Task: estimate the RPBE result for a tetragonal niobium carbide Nb$_{5}$C$_{4}$(001) slab [I4/m, no. 87].
Answer: DFT-RPBE adsorption energy E$_{ads}$ of N -1.69 eV